Calculated properties

Q: What does transition-state theory on rev-vdW-DF2//r2SCAN+rVV10 give for MoCl5 adsorbed on amorphous Si3N4 with 4.3 F and 4.3 NH per nm² (1.16 nm² cell, gas at 10 Pa) (remark: not checked against measurements; one patch of a glass that a learned potential made; the slab has a lower form)?
A: The common logarithm of the fraction of sites occupied by the intact molecule at equilibrium at 250 °C, disregarding reactions is -6.6.

Q: What does transition-state theory on rev-vdW-DF2//r2SCAN+rVV10 give for HfCl4 adsorbed on a full inhibitor layer of iodoethane (bound by EtI → C2H4* + I* + ½ H2; 2.7 per nm²), less one molecule per cell, on pristine W(110) (1.48 nm² cell, gas at 10 Pa) (remark: not checked against measurements; the inhibitors move aside, over an unknown barrier; the reference layer relaxed to a lower form; with estimated vibrations)?
A: The common logarithm of the fraction of sites occupied by the intact molecule at equilibrium at 250 °C, disregarding reactions is 0.0.

Task: estimate the transition-state theory on rev-vdW-DF2//r2SCAN+rVV10 result for TiBr4 adsorbed on methylated amorphous SiO2 with 2.8 Si-CH3/nm² and 1.4 OH/nm² (model of SiOCH) (1.45 nm² cell, gas at 10 Pa) (remark: not checked against measurements; one patch of a glass that a learned potential made; the slab may have a lower form).
Answer: common logarithm of the fraction of sites occupied by the intact molecule at equilibrium at 250 °C, disregarding reactions -10.4

Task: estimate the transition-state theory on r2SCAN+rVV10 result for HfCl4 adsorbed on amorphous Al2O3 slab terminated by 7.2 F per nm² (1.11 nm² cell, gas at 10 Pa) (remark: not checked against measurements; includes a rearrangement of the surface; one patch of a glass that a learned potential made; the slab has a lower form).
Answer: common logarithm of the fraction of sites occupied by the intact molecule at equilibrium at 250 °C, disregarding reactions -0.1

Task: estimate the transition-state theory on optB88-vdW//r2SCAN+rVV10 result for tetrakis(ethylmethylamido)hafnium adsorbed on a full inhibitor layer of butanethiol (bound by BuSH → C4H9S* + ½ H2; 6.1 per nm²), less one molecule per cell, on bare Cu(111) (1.48 nm² cell, gas at 10 Pa) (remark: not checked against measurements; with estimated vibrations).
Answer: common logarithm of the fraction of sites occupied by the intact molecule at equilibrium at 250 °C, disregarding reactions -8.5

Task: estimate the transition-state theory on optB88-vdW//r2SCAN+rVV10 result for H2O adsorbed on a full inhibitor layer of benzenethiol (bound by PhSH + OH* → C6H5S* + H2O; 4.2 per nm²) on OH-terminated amorphous HfO2 (6.7 OH nm⁻²) (1.19 nm² cell, gas at 10 Pa) (remark: r2SCAN+rVV10 missed its lab check on layers' densities and losses; one patch of a glass that a learned potential made).
Answer: common logarithm of the fraction of sites occupied by the intact molecule at equilibrium at 250 °C, disregarding reactions -2.7

Q: What does transition-state theory on rev-vdW-DF2//r2SCAN+rVV10 give for MoO2Cl2 adsorbed on a full inhibitor layer of benzenethiol (bound by PhSH → C6H5* + S* + ½ H2; 2.0 per nm²) on pristine Mo(110) (1.54 nm² cell, gas at 10 Pa) (remark: not checked against measurements; with estimated vibrations)?
A: The common logarithm of the fraction of sites occupied by the intact molecule at equilibrium at 400 °C, disregarding reactions is -1.0.

Task: estimate the transition-state theory on r2SCAN+rVV10 result for 1-hexene adsorbed on pristine Ru(0001) (1.01 nm² cell, gas at 10 Pa).
Answer: common logarithm of the fraction of sites occupied by the intact molecule at equilibrium at 250 °C, disregarding reactions 0.0

Task: estimate the transition-state theory on optB88-vdW//r2SCAN+rVV10 result for tricarbonyl(2,3-dimethylbutadiene)ruthenium adsorbed on a full inhibitor layer of ethanol (bound by EtOH → C2H5O* + ½ H2; 6.7 per nm²) on bare TiN(100) surface (1.78 nm² cell, gas at 10 Pa) (remark: not checked against measurements; with estimated vibrations).
Answer: common logarithm of the fraction of sites occupied by the intact molecule at equilibrium at 250 °C, disregarding reactions -9.7

Task: estimate the transition-state theory on optB88-vdW//r2SCAN+rVV10 result for SiH2I2 adsorbed on Si(100)-(2×1), with one H on each dimer atom (1.18 nm² cell, gas at 10 Pa) (remark: not checked against measurements).
Answer: common logarithm of the fraction of sites occupied by the intact molecule at equilibrium at 250 °C, disregarding reactions -9.0